WS2 (2H polytype, P63/mmc) containing 5.7×10²⁰ V atoms per cm³ on 3.12% of its W lattice sites (bulk layered compound, periodic impurities in the neutral charge state, lattice vectors from r2SCAN+rVV10 before doping, SOC off) was studied in HSE06 on r2SCAN+rVV10 geometries (remark: this method missed its lab check), where its calculated change in Eg on adding as many holes to the undoped host in jellium equals -0.045 eV, its m*_opt (undoped host + jellium, same hole concentration) equals 0.694 m₀ and its bare plasma energy of the undoped host with the same number of holes in jellium equals 1.07 eV.
substitutionally Mo-doped MgZnO2 (Pmc21), Mo_Mg on 3.12% of the Mg sites, 6.6×10²⁰ cm⁻³ (ordered alloy, periodic array of neutral dopants, at the undoped r2SCAN lattice, site symmetry 1, no spin-orbit coupling) was studied in DFT (r2SCAN) (remark: the same calculation in HSE06 missed its lab check; another form is close in energy, and other methods may prefer it), where its calculated electron-induced band gap change in the pristine host (jellium model, equal carrier density) equals -0.014 eV, its increase in the absorption threshold energy on adding the same number of electrons to the undoped host in jellium equals 0.747 eV, its optical effective mass for the same electron doping modelled by a uniform neutralising background instead of dopants equals 0.438 m₀ and its bare plasma frequency ωp of the dopant-free host with equally many electrons in jellium equals 1.44 eV.